DFT results

O1 S2 W1 (Cmme) by DFT-PBEsol (remark: doubtful: the cell and its end members may not have kept one structure) → WO3–WS3 mixing energy (P4/nmm endmembers as reference) -4.022 meV atom⁻¹